With r²SCAN, we obtain for Y2Co2AlSn3 [Cm] a spectral reflectance R(λ) at 450 nm of 51 %, a spectral reflectance R(λ) at 550 nm of 50 %, a spectral reflectance R(λ) at 633 nm of 51 % and a spectral reflectance R(λ) at 650 nm of 51 %.
With HSE06, we obtain for KMoNbO6 [P3] a calculated smallest valence-to-conduction band separation at the same k-point of 4.75 eV and a calculated E_g^SOC of 4.70 eV.
With r2SCAN+rVV10, we obtain for BaTe5 [Cmmm] a real part of the dielectric function at 633 nm of -19 and an optical dielectric constant (imaginary part, 633 nm) of 25.
With r2SCAN+rVV10, we obtain for Br5Fr2Pd [P4/mmm] a band gap pressure coefficient of -50.0 meV/GPa, a calculated V(dE_g/dV) of 0.67 eV, a calculated volume deformation potential of the minimum direct band gap of 0.19 eV and a hydrostatic bulk modulus of 13.4 GPa.
With r2SCAN+rVV10 shifted to the HSE06 gap, we obtain for FrSbCl6 [C2/c] a long-wavelength limit of the optical refractive index n_∞ of 1.82, an electronic part of the relative permittivity (ε_el) of 3.30, an index of refraction at 589 nm of 1.86, a Δn(λ → ∞) of 0.005, a birefringence Δn at 589 nm of 0.006 and an Abbe number of 23.
With r2SCAN+rVV10, we obtain for CeInKSe3 [P21/m] a net magnetization of 0.12 μ_B/atom.
Calculations on CrO6Se2 [P21/c] with HSE06 yield a calculated energy band gap of 1.93 eV.
With r²SCAN, we obtain for TaWB2 [Amm2] a perceptual lightness L* of 77, a color coordinate a* of 0.00, a b* (CIELAB color) of 5 and a CIELAB chroma C* of 5.
With HSE06, we obtain for Cu2NiO7Sr2Y [Ima2] a largest absolute integrated magnetization in any Ni atomic sphere of 1.92 μB, a largest absolute integrated magnetization in any Cu atomic sphere of 0.69 μB and a largest absolute integrated magnetization in any O atomic sphere of 0.23 μB.
Calculations on CILa2N3 [Cmmm] with r²SCAN yield a N 2p PDOS per atom integrated over occupied states of 3.9, a VBM-referenced center of mass of the occupied N 2p partial DOS of -2.88 eV, an I 5p PDOS per atom integrated over occupied states of 5.3 and a VBM-referenced center of mass of the occupied I 5p partial DOS of -2.75 eV.
Calculations on AuSbSe [Pm] with r²SCAN yield an Au 5d partial density of states at the Fermi level per eV per Au atom of 0.11, a Sb 5s partial density of states at the Fermi level per eV per Sb atom of 0.036, a Sb 5p partial density of states at the Fermi level per eV per Sb atom of 0.43 and a Se 4p partial density of states at the Fermi level per eV per Se atom of 0.24.
With r²SCAN, we obtain for CScSnZr [P-3m1] a Fermi-level density of states of 0.48 per eV per atom.
With r²SCAN, we obtain for AuIn2La3 [P4/mmm] a Fermi-level density of states of 0.77 per eV per atom.
Calculations on Na2C2O4 [P21/c] with HSE06 yield a calculated smallest valence-to-conduction band separation at the same k-point of 5.18 eV and a calculated E_g^SOC of 5.18 eV.
With r2SCAN+rVV10, we obtain for AgSb2Te3 [Immm] a stiffness coefficient c11 of 77.9 GPa, a stiffness coefficient c12 of 32.7 GPa, a stiffness coefficient c13 of 61.1 GPa, a stiffness coefficient c22 of 110 GPa, a stiffness coefficient c23 of 19.1 GPa and a stiffness coefficient c33 of 83.8 GPa.
Calculations on AgIn3Zr12 [P4/mmm] with r²SCAN yield a product of resistivity and electron mean free path along the least favourable axis of 18.0 ×10⁻¹⁶ Ω m².
Calculations on CaSbSe2F [P4/nmm] with r2SCAN+rVV10 yield a spectral reflectance R(λ) at 450 nm of 46 %, a spectral reflectance R(λ) at 550 nm of 43 %, a spectral reflectance R(λ) at 633 nm of 53 % and a spectral reflectance R(λ) at 650 nm of 54 %.
Calculations on O8Sr3Ti2V [P-3m1] with r2SCAN+U yield a separation of the two highest valence bands in the VBM spin channel of 0.04 eV.
Calculations on Gd3Lu13O24 [C2] with HSE06 yield a calculated energy band gap of 5.23 eV.
With r2SCAN+rVV10, we obtain for AgAuBa2P2 [P-6m2] an imaginary part of the interband dielectric function at 3 eV of 9.8 and an imaginary part of the interband dielectric function at 5 eV of 7.0.
Calculations on GeO8Y4 [Pnma] with r²SCAN yield a VB1–VB2 splitting of 0.00 eV.
Calculations on InRh6Zn5 [Immm] with r²SCAN yield an electric field gradient V_zz at In of -0.56 ×10²¹ V/m², a η_Q(In) of 0.66, a modulus of the indium nuclear quadrupole coupling e²Qq/h of 10.4 MHz and a highest NQR transition frequency for In of 1.67 MHz.
Calculations on the 237Np Mössbauer spectrum of Cl6NiNp [P-31m] with r2SCAN+rVV10 yield a neptunium isomer shift referenced to NpAl2 of -4 mm/s.
Calculations on Ba2HfS3Se [Immm] with r2SCAN+rVV10 shifted to the HSE06 gap yield a refractive index n_a at 589 nm of 2.71, a n_b(589 nm) of 2.80 and a n (E ∥ c, λ = 589 nm) of 2.70.